First-principles data

Sr2SnTiO6 (I4/m), -1.5% biaxial strain in the (100) plane, other dimensions held by GGA-PBEsol → lowest zone-center optical phonon frequency (negative if imaginary) -66.40 cm^-1, average high-frequency dielectric constant 4.929, n_avg (long-wavelength limit, mean over directions) 2.220
ordered Mg0.75Zn0.25O (Cmmm), -3% (001) biaxial strain, out-of-plane dimension fixed by MACE-MPA-0 (machine-learned potential) → lowest zone-center optical phonon frequency (negative if imaginary) 158.7 cm^-1
W2MoO9 (tungsten molybdenum oxide) (P-3m1) by PET-MAD-S 1.6 (machine-learned potential) → lowest zone-center optical phonon frequency (negative if imaginary) -285.6 cm^-1
SrB6 (strontium boride) (Pm-3m), [110] axis strained uniaxially by -2.4% by PET-OMAD-S (machine-learned potential) → lowest zone-center optical phonon frequency (negative if imaginary) 172.6 cm^-1
rhombohedral Bi (R-3m) by PET-OMAD-S (machine-learned potential) → lowest zone-center optical phonon frequency (negative if imaginary) 64.21 cm^-1
MgZnAsF (P-6m2) by PBE+D3 → lowest zone-center optical phonon frequency (negative if imaginary) -88.24 cm^-1
ordered Hf0.5Zr0.5O2 (P-4m2), -0.8% (110) biaxial strain by GGA-PBEsol → lowest zone-center optical phonon frequency (negative if imaginary) 109.2 cm^-1, average high-frequency dielectric constant 5.385
VMoN2 (vanadium molybdenum nitride) (P-3m1) by CHGNet 0.3.0 (machine-learned potential) → lowest zone-center optical phonon frequency (negative if imaginary) 69.37 cm^-1
RuFeS4 (ruthenium iron sulfide) (P2/m) by SevenNet-l3i5 (machine-learned potential) → lowest zone-center optical phonon frequency (negative if imaginary) 134.2 cm^-1
RhPt (R-3m) by PET-OMAD-S (machine-learned potential) → lowest zone-center optical phonon frequency (negative if imaginary) 129.5 cm^-1
YAg2 (I4/mmm), +1.5% shear strain between [110] and [001] by MACE-MPA-0 (machine-learned potential) → lowest zone-center optical phonon frequency (negative if imaginary) 95.19 cm^-1
CdHgZn2S4 (Cm) by MACE-MPA-0 (machine-learned potential) → lowest zone-center optical phonon frequency (negative if imaginary) 34.68 cm^-1